Calculated properties

monoclinic C<sub>3</sub>GePb<sub>2</sub>Si<sub>3</sub>Sn<sub>3</sub> (space group Cm, monoclinic)
functional: DFT (LDA)
enthalpy of formation: 0.57 eV per atom

cubic strontium tin oxide (space group Pm-3m, cubic)
functional: rigid-ion Morse (force field)
ω<sub>max</sub>(Γ) of the simulation cell: 881.5 cm-1

monoclinic As<sub>3</sub>B<sub>4</sub>Sb (space group Cm, monoclinic), substitutional Si on the As site (SiAs) (site 1 of 3), 16.7% Si
functional: DFT (r2SCAN)
calculated widest gap in the density of states around E<sub>F</sub>: 0.822 eV
calculated HOMO-LUMO gap: 0.000 eV

(001) monoclinic ordered Hf<sub>0.5</sub>Ti<sub>0.5</sub>O<sub>2</sub> surface (space group C2/m, monoclinic), 19.5 Å film
functional: DFT (PBE)
nearest-neighbor distance averaged over all atoms: 1.906 angstrom
film thickness (nucleus to nucleus): 19.34 angstrom
shortest interatomic distance d<sub>min</sub>: 1.620 angstrom